Calculated properties

| Formula | Case | Functional | Remark | Result |
|---|---|---|---|---|
| Pd at the fcc Cu Σ7 (321)[-111] symmetric tilt GB | substituting for Cu 3.0 Å from the boundary plane, one solute atom per 0.96 nm² | DFT-r2SCAN | this method missed its lab check | segregation energy relative to a substitutional site in bulk Cu (negative = favorable segregation) -0.09 eV |
| fluorine at the coincidence interface joining the (111) face of copper to the tantalum-terminated (0001) face of trigonal Ta2N | one solute atom per 0.72 nm², matched at 13:9 surface cells, rotated by 13.9°, Ta2N strained by -1.2% and -1.2% | RPBE | not checked against measurements; an idealized interface, with no sites tried inside the Ta2N | ΔE_seg for the most stable segregation site, bulk Cu substitutional reference (negative = attractive) -1.02 eV |
| rhenium at the coincidence-lattice interface of copper (111) with the titanium-terminated (111) face of TiN | one solute atom per 0.66 nm², matched at 4:3 surface cells, rotated by 30°, TiN strained by -2.4% and -2.4% | DFT-PBEsol | not checked against measurements; an idealized interface, with no sites tried inside the TiN | ΔE_seg for the most stable segregation site, bulk Cu substitutional reference (negative = attractive) -1.05 eV |
| molybdenum at the coincidence-lattice interface of copper (111) with the nitrogen-terminated (0001) face of WC-type TaN | one solute atom per 0.66 nm², matched at 4:3 surface cells, rotated by 30°, TaN strained by -0.6% and -0.6% | RPBE | not checked against measurements; an idealized interface, with no sites tried inside the TaN; the two sides sheared, so it depends on the coverage | ΔE_seg for the most stable segregation site, bulk Cu substitutional reference (negative = attractive) -2.31 eV |
| Sc at the Cu(111)/α-Al2O3(0001) coincidence interface with Al-terminated α-Al2O3 | most stable interstitial site, one solute atom per 0.72 nm², matched at 13:4 surface cells, rotated by 13.9°, Al2O3 strained by -4.2% and -4.2% | DFT-r2SCAN | not checked against measurements; an idealized interface, with no sites tried inside the Al2O3; the cell's two interfaces act on each other across the thin layer | segregation energy relative to a substitutional site in bulk Cu (negative = favorable segregation) -1.65 eV |
| P at the coincidence interface of Cu(111) with two sheets of graphene | substituting on the most open Cu site, one solute atom per 0.66 nm², matched at 12:13 surface cells, rotated by 16.1°, graphene strained by -1.5% and -1.5% | r2SCAN+rVV10 | not checked against measurements; an idealized interface, with no sites tried inside the graphene | segregation energy relative to a substitutional site in bulk Cu (negative = favorable segregation) -1.00 eV |
| Bi at the coincidence interface of Cu(111) with Al-terminated wurtzite AlN(0001) | substituting on the most compressed Cu site, one solute atom per 0.72 nm², matched at 13:9 surface cells, rotated by 13.9°, AlN strained by -2.2% and -2.2% | DFT-r2SCAN | not checked against measurements; an idealized interface, with no sites tried inside the AlN | segregation energy relative to a substitutional site in bulk Cu (negative = favorable segregation) 0.08 eV |
| Mo at the coincidence interface of Cu(111) with bcc Ta(110) | one solute atom per 0.78 nm², matched at 14:10 surface cells, rotated by 10.2°, Ta strained by 3.1% and -2.7% | RPBE | not checked against measurements; an idealized interface, with no sites tried inside the Ta | ΔE_seg for the most stable segregation site, bulk Cu substitutional reference (negative = attractive) -1.14 eV |
| Mg solute atom at a CSL interface of Cu(111) and W(110) | substituting on the most compressed Cu site, one solute atom per 1.11 nm², matched at 10:8 surface cells, rotated by 5.3°, W strained by -0.3% and -2.3% | DFT-r2SCAN | not checked against measurements; an idealized interface, with no sites tried inside the W | segregation energy relative to a substitutional site in bulk Cu (negative = favorable segregation) 0.01 eV |